With GGA-PBEsol, we obtain for Au substituting for Al in gamma′-Ni3Al (Pm-3m) (1 in 8) (remark: doubtful) a net spin magnetic moment per cell of 6.343 μB. With N12-SX, we obtain for silver at the copper position (Ag_Cu) in chalcopyrite copper aluminum diselenide (I-42d, no. 122) (10% Ag substitution) (remark: doubtful: the k-mesh, or the interpolation on it, may be too coarse) a calculated largest eigenvalue gap in the neighborhood of the Fermi level of 2.366 eV and a calculated energy separation between the highest filled and lowest empty states of 2.366 eV. Experiment gives undoped CuAlSe2 (chalcopyrite, I-42d) a band gap of 2.7 eV (298 K).